{"compound": "(100) EuIr2Si2 surface", "space_group": "I4/mmm, no. 139", "system": "4.1 Å slab", "method": "DFT-PBEsol", "E_surf [J/m²]": 2.1}
{"compound": "(0001) Fe6Co surface", "space_group": "R-3m, no. 166", "system": "17.0 Å slab", "method": "DFT-r2SCAN", "remark": "doubtful: it includes the strain energy of another functional's geometry", "E_surf [J/m²]": 2.9}
{"compound": "(100) K2HOBr surface", "space_group": "P21/m, no. 11", "system": "19.0 Å slab", "method": "SCAN", "remark": "doubtful: it includes the strain energy of another functional's geometry", "E_surf [J/m²]": 0.2}
{"compound": "(110) SrGa2Al surface", "space_group": "Pnma, no. 62", "system": "9.1 Å slab", "method": "DFT-r2SCAN", "E_surf [J/m²]": 0.9}
{"compound": "VSn2", "space_group": "P6422", "system": "(0001) surface, 12.1 Å film", "method": "DFT-PBEsol", "remark": "doubtful", "E_surf [J/m²]": 1.0}
{"compound": "(0001) Pt2AuAg3 surface", "space_group": "P-3m1, no. 164", "system": "7.1 Å slab", "method": "GAM", "remark": "doubtful: it includes the strain energy of another functional's geometry", "E_surf [J/m²]": 0.7}
{"compound": "SrCa2Ir", "space_group": "Cmcm", "system": "(001) surface, 4.6 Å film", "method": "DFT-PBEsol", "E_surf [J/m²]": 0.6}
{"compound": "(101) Co4PdAl5 surface", "space_group": "P4/mmm, no. 123", "system": "5.5 Å slab", "method": "r²SCAN+rVV10", "remark": "doubtful: it includes the strain energy of another functional's geometry", "E_surf [J/m²]": 2.6}
{"compound": "RbLi2AcBi2", "space_group": "P-3m1", "system": "(11-20) surface, 7.3 Å film", "method": "MACE-MPA-0 (machine-learned potential)", "E_surf [J/m²]": 0.5}
{"compound": "(100) In5GaSb6 surface", "space_group": "C2, no. 5", "system": "6.8 Å slab", "method": "DFT-HSE06", "remark": "doubtful: it includes the strain energy of another functional's geometry", "E_surf [J/m²]": 0.5}
{"compound": "(11-20) TaVCrC2 surface", "space_group": "R3m, no. 160", "system": "8.9 Å slab", "method": "DFT-PBEsol", "E_surf [J/m²]": 3.4}
{"compound": "Nb3SiN", "space_group": "Cmcm", "system": "(110) surface, 6.3 Å film", "method": "r²SCAN+rVV10+SOC", "remark": "doubtful: it includes the strain energy of another functional's geometry", "E_surf [J/m²]": 2.7}